Computed values

According to PBEsol, monoclinic RuCoB$_2$ (#11) has a density of states N(E) averaged over approximately E$_F$ ± 0.2 eV of 0.530 states/eV per atom. At the PBEsol level, monoclinic In$_5$P$_3$As$_2$ (#8) (uniaxial [010] strain of -2.4%) shows a strain energy E$_s$ of 3.915 meV per atom and a uniaxial normal stress (compression negative) of -2.002 GPa. According to PBE, orthorhombic GeTeO$_4$ (#65) (under 20 GPa pressure) has a V/N of 11.4 Å3/atom. At the PBE level, Hf2N (P42/mnm) (+2% biaxial strain in the (001) plane, other dimensions held) shows a density of states N(E) averaged over approximately E$_F$ ± 0.2 eV of 0.418 states/eV per atom. At the PET-OMat-S (machine-learned potential) level, orthorhombic In$_2$AlN$_3$ (#36) (-0.8% isotropic strain within the (100) plane) shows a strain energy E$_s$ of 1.452 meV per atom and an avg. in-plane stress (+ = tension) of -2.106 GPa. At the PBE level, cubic NiCuAl (#216) shows a wavenumber of the lowest-lying optical phonon at the Brillouin zone centre (negative if imaginary) of 199.3 cm⁻¹. According to SevenNet-l3i5+D3(BJ) (machine-learned potential), hexagonal W$_2$SSe$_3$ (#187) has a ΔE$_f$ of -0.67 eV/atom. According to PBE, rock-salt ScN (Fm-3m) has a VRH shear modulus G of 155.0 GPa, a polycrystalline Young's modulus (Hill) of 369.2 GPa, a c$_{11}$ of 386.8 GPa, a c$_{12}$ of 104.9 GPa, a c$_{44}$ of 165.2 GPa and a ν$_{VRH}$ of 0.191. According to PBE, orthorhombic Mn$_2$InB$_2$ (#65) has a ΔE$_f$ of -0.16 eV/atom. At the r²SCAN level, spinel CdRh$_2$O$_4$ (lattice fixed to that of ZnRh$_2$O$_4$) shows a reciprocal of the direction-averaged inverse hole effective mass of 2.291 mₑ. According to PBEsol, orthorhombic Te$_2$MoO$_9$ (#65) (remark: doubtful) has a reciprocal of the direction-averaged inverse hole effective mass of 1.552 mₑ. At the LDA level, orthorhombic CdSbSnI (#59) (under 1 GPa pressure) shows a density of states N(E) averaged over approximately E$_F$ ± 0.2 eV of 0.371 states/eV per atom. At the PBE level, trigonal zinc silicon nitride (ZnSiN$_2$) (#156) (remark: doubtful) shows a ΔE$_f$ of -0.45 eV/atom. At the rSCAN level, GaAl (R-3m) (-1% biaxial strain in the (0001) plane) (remark: doubtful: the k-mesh, or the interpolation on it, may be too coarse) shows a V/N of 16.5 Å3/atom. According to PBEsol, trigonal Fe$_3$CoMn$_2$ (#156) has a ΔE$_f$ of -0.01 eV/atom. At the PBE+U level, tetragonal Na$_6$Co$_2$O$_5$ (#136) shows a maximum local spin moment of 2.490 Bohr magnetons. At the PBE level, monoclinic Zn$_2$HfTiO$_6$ (#12) shows a computed min. direct gap of 2.559 eV. According to TASK, orthorhombic CaCdAsI (#25) (lattice fixed to that of CaMgAsI) (remark: doubtful) has a reciprocal of the direction-averaged inverse hole effective mass of 1.823 mₑ. At the PBEsol level, orthorhombic RuNi$_2$ (#38) shows a density of states N(E) averaged over approximately E$_F$ ± 0.2 eV of 1.465 states/eV per atom. At the LDA level, tetragonal MnFeNi$_2$ (#123) shows a total magnetic moment per atom of 1.82 μ_B/atom. At the CHGNet 0.3.0 (machine-learned potential) level, PtPdGeSi (P21/m) shows a V/N of 16.2 Å3/atom. At the PBEsol level, Ti2NbC2N (I4mm) (on the lattice of Ti2VC2N) shows a computed VBM–CBM gap of 0.00 eV. At the PBE level, rhombohedral Li$_2$BiNbO$_6$ (#146) (lattice fixed to that of Li$_2$TaNbO$_6$) shows an average nearest-neighbour interatomic distance of 1.953 Å and a mean bond length between the Bi site and its 6 nearest neighbours of 2.115 Å. According to PBE, orthorhombic GaAlNP (#25) (-0.5% isotropic strain within the (010) plane) (remark: doubtful) has a density of states N(E) averaged over approximately E$_F$ ± 0.2 eV of 0.037 states/eV per atom. According to GFN1-xTB (tight binding), cubic zirconium(IV) selenide (ZrSe$_2$) (#225) has a V/N of 23.2 Å3/atom. According to PBEsol, InGaAl2P4 (Cm) (-3% biaxial strain in the (001) plane) has a conduction-band effective mass of 0.34 mₑ. According to MACE-MPA-0 (machine-learned potential), BaSrHf2O6 (Imm2, orthorhombic) has a V/N of 14.4 Å3/atom. According to PBE0@PBE, monoclinic Cd$_3$Zn$_3$S$_5$Se (#8) (+1% isotropic strain within the (001) plane) has a computed min. direct gap of 3.053 eV. According to r²SCAN, tetragonal CaSrZr$_2$O$_6$ (#123) has a conduction-band effective mass of 0.52 mₑ. According to PBE, rhombohedral MgScGaO$_4$ (#160) (uniaxial [0001] strain of +1.5%) has a V/N of 11.6 Å3/atom. At the GFN1-xTB (tight binding) level, tetragonal SnSi$_3$ (#115) shows a c$_{44}$ of 38.40 GPa, a ν$_{VRH}$ of 0.321, a Vickers hardness H$_V$ from an empirical formula of 4.932 GPa, a polycrystalline longitudinal sound velocity of 5.953 km/s, a shear sound speed (polycrystalline) of 3.057 km/s and an elastic Debye temperature θ$_D$ of 352.9 K. According to HSE06@PBE, Mo4S5Te3 (Pm) has a computed VBM–CBM gap of 0.68 eV.